| formula | space group | case | method | result |
|---|---|---|---|---|
| (100) GaIn4As4Sb surface | I-4m2 | 6.5 Å thick film | DFT (r2SCAN) | mean nearest-neighbour distance 2.611 angstrom; vertical distance between the film's topmost and bottommost nuclei 5.187 angstrom; shortest interatomic contact 2.457 angstrom |
| NiRhF6 | R-3 | - | DFT (PBEsol) | net magnetic moment μ 0.37 Bohr magnetons per atom |
| MgPt3 | Cmmm | Cd substituting for Mg, 1 in 8 | DFT (r2SCAN) | density of states within about 0.4 eV of the Fermi energy 0.642 states/eV per atom |
| Hf5Fe4Zn | P4/mmm | (110) surface, 8.8 Å film | DFT (r2SCAN) | mean nearest-neighbour distance 2.616 angstrom; vertical distance between the film's topmost and bottommost nuclei 6.812 angstrom; shortest interatomic contact 2.490 angstrom |